First-principles data

At the r2SCAN+rVV10//rev-vdW-DF2 level, the reaction SiCl2* → SiCl* + Cl* on Ru(0001) (remark: the same calculation in rev-vdW-DF2 missed its lab check) shows an activation barrier from the adsorbed reactant of 0.08 eV and an energy of the transition state relative to the gas-phase reactant of -3.82 eV.
According to RPBE//rev-vdW-DF2, scission of surface-bound CNH into surface-bound NH and a carbon adatom on Ir(111) has an activation barrier from the adsorbed reactant of 2.21 eV.
According to RPBE//rev-vdW-DF2, the reaction Mo(CH3NCH2)(N(CH3)2)* → Mo(N(CH3)2)* + CH3NCH2* on Mo(321) has an activation barrier from the adsorbed reactant of 0.67 eV.
According to r2SCAN+rVV10//rev-vdW-DF2, the reaction Mo(N(CH3)2)4(NH)* → Mo(N(CH3)2)3(NH)* + N(CH3)2* on Mo/N-terminated β-Mo2N(001) (remark: the same calculation in rev-vdW-DF2 missed its lab check) has an activation barrier from the adsorbed reactant of 0.36 eV.
According to RPBE//rev-vdW-DF2, the reaction Rh(C2H4)(Cp)* → Rh(Cp)* + C2H4* on Rh(211) has an activation barrier from the adsorbed reactant of 0.34 eV.
At the RPBE//rev-vdW-DF2 level, the reaction CCN* → CN* + C* on Al-terminated θ-CuAl2(001) (remark: the surface itself rearranges) shows an activation barrier from the adsorbed reactant of 2.12 eV.
According to RPBE//rev-vdW-DF2, CHC* → CH* + C* on Si-terminated PtSi(011) (b < a < c setting) (remark: the surface itself rearranges; only an estimate, as no saddle converged) has an activation barrier from the adsorbed reactant of 2.90 eV.
At the rev-vdW-DF2 level, the reaction Si2H6* → 2 SiH3* on Si-terminated tetragonal MoSi2(112) precovered with 16.9 Si per nm² (1.24 nm² cell) (remark: this method missed its lab check on clean surfaces' barriers; the surface itself rearranges; the layer rearranges into a lower form than its reference; the layer has a lower arrangement that the search missed; counts from the reactant's rearranged layer) shows an activation barrier from the adsorbed reactant of 0.83 eV and a reverse activation barrier from the separately adsorbed products of 2.28 eV.
According to rev-vdW-DF2, dissociation of adsorbed Al(CH₃)Br into adsorbed Al(CH₃) and an adsorbed Br atom on Al-terminated γ-TiAl(110) (remark: this method missed its lab check) has an activation barrier from the adsorbed reactant of 0.08 eV.
According to rev-vdW-DF2, the Ni(CH₂CHCH)* ⟶ Ni* + CH₂CHCH* dissociation on the mixed Al/Ni-terminated (110) facet of NiAl (remark: this method missed its lab check) has an activation barrier from the adsorbed reactant of 0.89 eV.
At the RPBE//rev-vdW-DF2 level, the forward step Al(N(CH₃)₃)* → Al* + N(CH₃)₃* on the mixed Al/Co-terminated CoAl(110) surface shows an activation barrier from the adsorbed reactant of 1.03 eV.
According to RPBE//rev-vdW-DF2, CH₂CH* → C₂H₂* + H* on the Si-terminated Mo₅Si₃(110) surface (remark: the barrier may be too low, as DFT didn't follow the whole path) has an activation barrier from the adsorbed reactant of 0.83 eV.